At the vdW-DF2 level, Zn(C2H5)2 on bare Ir(111) (coverage 0.98 per nm², reacted: split into ZnC2H5 (on Ir) and C2H5 (on Ir), 1 Zn-C bond opened) shows a shortest bond from adsorbate C to surface Ir of 2.18 Å.
At the rev-vdW-DF2 level, Si-terminated IrSi(011) slab (axes b < a < c) carrying adsorbed CH3NCH shows a shortest bond from adsorbate C to surface Ir of 2.00 Å, a shortest bond from adsorbate C to surface Si of 2.43 Å, a shortest bond from adsorbate N to surface Si of 1.84 Å, a C-H bond length within the adsorbate of 1.10 Å and a longest C-N bond length within the adsorbate of 1.45 Å.
At the rev-vdW-DF2 level, CHNH adsorbed on IrAl(110) exposing both Al and Ir atoms shows a shortest bond from adsorbate C to surface Ir of 2.02 Å, a shortest bond from adsorbate N to surface Al of 1.95 Å, a shortest bond from adsorbate N to surface Ir of 2.25 Å, a C-H bond length within the adsorbate of 1.10 Å, a C-N bond length within the adsorbate of 1.38 Å and a N-H bond length within the adsorbate of 1.03 Å.